DFT results

| Formula | Space group | System | Functional | Remark | Result |
|---|---|---|---|---|---|
| clean (100) surface of TiN | - | N atom (bonded to N) of intact adsorbed N2, coverage 0.86 per nm² | RPBE ΔSCF on r2SCAN+rVV10 geometries | not checked against measurements | N 1s XPS BE shift (ref. N bonded to N in N₂ gas, adsorbate-free surface WF added) -7.65 eV |
| SiO2 on Si3N4 | - | N atom (bonded to 3 Si at 1.71 to 1.77 Å; 1.7 Å from the defect's centre; 5.0 Å into the amorphous Si3N4 from the interface) at a Si dangling bond (backed by three N) (charge +1; 6.4 Å into the amorphous Si3N4 from the interface) in a stack | HSE06 ΔSCF | atoms' shifts narrowly missed their lab check; one small model of the interface | N 1s binding energy shift with respect to the same atom without the defect 0.86 eV |
| Si₃N₄/Al₀.₂₅Ga₀.₇₅N structure with polar interfaces | - | N atom (bonded to 3 Si at 1.74 to 1.78 Å; 2.4 Å from the defect's centre; 5.7 Å into the amorphous Si3N4 from the interface at the metal face (0001) of Al0.25Ga0.75N) at interstitial H (charge -1; 4.9 Å into the amorphous Si3N4 from the interface at the metal face (0001) of Al0.25Ga0.75N) in a stack | PBEsol ΔSCF on HSE06 geometries | atoms' shifts narrowly missed their lab check; one small model of the interface | N 1s binding energy shift with respect to the same atom without the defect -0.98 eV; initial-state term of ΔEB(N 1s) relative to the same atom in the defect-free model -0.99 eV; final-state relaxation contribution to the N 1s BE shift vs. the same atom with no defect 0.01 eV |
| β-Si3N4(0001) with 6.0 NH2 and 6.0 NH per nm² | - | N atom (in C4H14N3Zr; bonded to 2 C and Zr; one of 2 alike) of the adsorbed product of the step N-Zr(NMe2)3* + NH3 → N-Zr(NH2)(NMe2)2* + HNMe2 (earlier: Zr(NMe2)4 binds at N-H and loses NMe2 as HNMe2), coverage 0.67 per nm² | HSE06 ΔSCF on r2SCAN+rVV10 geometries | not checked against measurements; the product may have lower forms | N 1s core-level shift relative to N bonded to 2 C and Zr in gas-phase Zr(NMe2)4 -1.73 eV |
| α-cristobalite SiO2(101) with 4.9 single silanols per nm² | - | N atom (in C7H12NOZr; bonded to 2 C and Zr) of the adsorbed product of the step O-Zr(C5H5)(NMe2)2* + H2O → O-Zr(C5H5)(NMe2)(OH)* + HNMe2 (earlier: ZrCp(NMe2)3 binds at O-H and loses NMe2 as HNMe2), coverage 0.61 per nm² | HSE06 ΔSCF on r2SCAN+rVV10 geometries | not checked against measurements; the product may have lower forms | N 1s binding energy shift with respect to N bound to 2 C and one Zr in gas-phase CpZr(NMe2)3 0.53 eV |
| half-monolayer (2×1) phase of O in triply coordinated sites on Mo(110) | - | N atom (in C6H18HfN3; bonded to 2 C and Hf; one of 2 alike) of reacted Hf(NMe2)4 (split into C6H18HfN3 (on Mo and O) and C2H6N (on Mo)), coverage 0.89 per nm² | r2SCAN ΔSCF on r2SCAN+rVV10 geometries | not checked against measurements; other products may be lower; the hole is probably overscreened in this small cell | N 1s XPS chemical shift vs. N bonded to 2 C and Hf in tetrakis(dimethylamido)hafnium vapor with the work function of the adsorbate-free surface added 0.07 eV; final-state (screening) part of the N 1s shift (relative to N bonded to 2 C and Hf in gaseous Hf(NMe2)4, after adding the adsorbate-free surface's work function) -1.42 eV |
| amorphous Al2O3 with 7.2 OH per nm² | - | N atom (bonded to 2 C and Si; accepting an H bond from O) of intact adsorbed SiMe2(NMe2)2, coverage 0.90 per nm² | r2SCAN ΔSCF on r2SCAN+rVV10 geometries | not checked against measurements; one small patch, and a learned potential made the glass; the surface is metastable, as it has a lower form | N 1s core-level shift with respect to N bound to 2 C and Si in gaseous bis(dimethylamino)dimethylsilane 0.96 eV; initial-state N 1s binding-energy shift vs. N bound to 2 C and Si in gas-phase bis(dimethylamino)dimethylsilane 1.82 eV; final-state contribution to the N 1s binding-energy shift relative to N bonded to 2 C and Si in gas-phase SiMe2(NMe2)2 -0.86 eV |
| pseudomorphic Al0.25Ga0.75N on GaN(0001) | - | N atom (bonded to 1 Al at 1.90 Å and 3 Ga at 1.96 Å; 1.0 Å into the Al0.25Ga0.75N from the interface at the Ga face (0001) of GaN) in a stack | PBEsol ΔSCF on HSE06 geometries | atoms' shifts narrowly missed their lab check; one small model of the interface; the alloy is an ordered stand-in; includes this model's interface dipole | N 1s BE shift (reference: mean peak position inside the GaN) -0.01 eV; initial-state shift ΔEB of the N 1s level relative to its mean in the interior of the GaN -0.13 eV; ΔBE(N 1s) from final-state screening (vs. GaN interior average) 0.12 eV |
| hydroxylated monoclinic HfO2(-111), with 2.3 terminal OH and 2.3 bridging OH per nm² | - | N atom (in C10H24MoN3; bonded to 2 C and Mo, and to Hf of the surface) of the adsorbed product of the step O-H* + Mo(NtBu)2(NMe2)2 → O-Mo(NtBu)2(NMe2)* + HNMe2, coverage 0.76 per nm² | r2SCAN ΔSCF on r2SCAN+rVV10 geometries | not checked against measurements; the product may have lower forms | core-level N 1s binding-energy shift (relative to N bonded to 2 C and Mo in gaseous Mo(NtBu)2(NMe2)2) 0.24 eV; initial-state part of the N 1s shift (relative to N bonded to 2 C and Mo in gaseous Mo(NtBu)2(NMe2)2) 1.21 eV; final-state (screening) part of the N 1s shift (relative to N bonded to 2 C and Mo in gaseous Mo(NtBu)2(NMe2)2) -0.97 eV |
| monoclinic ZrO₂ | - | nitrogen–hydrogen complex (N_{O}–Hᵢ), charge +2, on the O site with 3 Zr at 2.05 to 2.16 Å, atom: N with 1 H at 1.02 Å, 1 O at 1.48 Å and 2 Zr at 2.18 to 2.30 Å, part of the defect | r2SCAN ΔSCF | such values missed their lab check | N 1s core-level binding energy shift relative to substitutional N on the O site in charge state -1 4.51 eV; initial-state contribution to the N 1s core-level shift relative to substitutional N on the O site in charge state -1 3.66 eV; final-state contribution to the N 1s core-level shift relative to N on the O site in charge state -1 0.85 eV |
| wurtzite AlN | P63mc | interstitial N next to interstitial N, charge -2, atom: N with 1 N at 1.52 Å and 4 Al at 1.77 to 2.11 Å, part of the defect | r2SCAN ΔSCF | such values missed their lab check | ΔBE(N 1s) vs. defect-free bulk -1.17 eV; initial-state N 1s binding-energy shift with respect to the pristine crystal -1.20 eV; final-state term of the N 1s CLS (referenced to the defect-free bulk) 0.03 eV |
| clean Si(100)-p(2×2) with buckled dimers | - | N atom (bonded to 2 C and Si, and to Si of the surface) of intact adsorbed SiH3(NMe2), coverage 0.85 per nm² | PBEsol ΔSCF on r2SCAN+rVV10 geometries | not checked against measurements; at best metastable, as a reacted form is lower | core-level N 1s binding-energy shift (relative to N bonded to 2 C and Si in gaseous SiH3(NMe2)) 0.66 eV |
| clean (111) surface of iridium | - | N atom (bonded to 2 C and Ta, and to Ir of the surface; one of 3 alike) of intact adsorbed Ta(NMe2)5, coverage 0.98 per nm² | PBEsol ΔSCF on r2SCAN+rVV10 geometries | not checked against measurements; partly dissociated, with a bond stretched by over 18% | core-level N 1s binding-energy shift (relative to N bonded to 2 C and Ta in gaseous Ta(NMe2)5, 1.45, 1.45 and 2.04 Å from its heavy neighbours, after adding the adsorbate-free surface's work function) 1.36 eV |
| bare amorphous InGaZnO4 | - | N atom (bonded to 2 C and Hf, and to Ga of the surface) of intact adsorbed HfCp(NMe2)3, coverage 0.86 per nm² | HSE06 ΔSCF on r2SCAN+rVV10 geometries | not checked against measurements; one small patch, and a learned potential made the glass | ΔBE(N 1s) vs. N bonded to 2 C and 1 Hf in HfCp(NMe2)3(g) 1.31 eV |
| clean (0001) surface of ruthenium | - | N atom (bonded to 2 H and N, and to Ru of the surface; one of 2 alike) of intact adsorbed N2H4, coverage 0.99 per nm² | RPBE ΔSCF on r2SCAN+rVV10 geometries | not checked against measurements | ΔBE(N 1s) vs. N bonded to 2 H and N in N₂H₄(g) after adding Φ of the adsorbate-free surface -0.09 eV |
| β-Ga₂O₃ | C2/m | carbon–nitrogen complex (C_{O}–N_{O}), charge +1, on the O site with 3 Ga at 1.84 to 1.94 Å, atom: N with 1 C at 1.30 Å and 2 Ga at 1.93 to 2.08 Å, part of the defect | r2SCAN ΔSCF | such values missed their lab check | N 1s core-level binding energy shift relative to substitutional N on the O site in charge state -1 2.82 eV; initial-state contribution to the N 1s core-level shift relative to substitutional N on the O site in charge state -1 2.79 eV; final-state contribution to the N 1s core-level shift relative to N on the O site in charge state -1 0.03 eV |